[vdW-DF3-opt1] hexagonal Sc-Rh-Cu-Al compound Sc3RhCu2Al3 [P-62m, No. 189] (remark: doubtful: it includes the strain energy of another functional's geometry): energy of formation = -0.6 eV/atom
[BEEF-vdW] orthorhombic hafnium iridium germanide HfIrGe [Pnma, No. 62]: density of states within about 0.4 eV of the Fermi level = 0.539 states/eV per atom
[r2SCAN] TiMo3C2N2 [P3m1]: density of states within about 0.4 eV of the Fermi level = 0.330 states/eV per atom, spin polarisation near the Fermi level = -7.43 %, largest spin moment on one atom = 0.468 μB
[SevenNet-0 (machine-learned potential)] Sr2Sc2O5 [C2/m]: bulk modulus = 77 GPa